First-principles data

crystal; space group; system; functional; result
rhombohedral Al₃InAs₂Sb₂; R3m, no. 160; under an applied pressure of 3 GPa; hybrid DFT (HSE06); volume strain εV -4.423 %
rhombohedral Al₄InN₅; R3̄m, no. 166; -; DFT (r2SCAN); "lattice constant a 2.941 Å; lattice parameter c 36.41 Å; mass per unit volume 5.346 g/cm^3; mean NN distance 2.064 Å; minimum first-shell coordination distance d_min of N 2.028 Å; distance from N to its farthest first-shell neighbor 2.252 Å"